Crystal	Symmetry	Case	Method	Quadrupole coupling eQVzz/h of ¹⁷O [MHz]	Net spin on the atom (in its Voronoi cell) [electrons]
monoclinic HfO2	P2_1/c, no. 14	titanium atom occupying a hafnium lattice site (Ti_Hf), charge -1, spin 1/2, about C1 symmetry, nucleus: O with 1 Ti at 2.03 Å and 2 Hf at 2.03 to 2.09 Å, 2.03 Å from the atom with the most spin	r2SCAN on HSE06 geometries	-1.02	0.013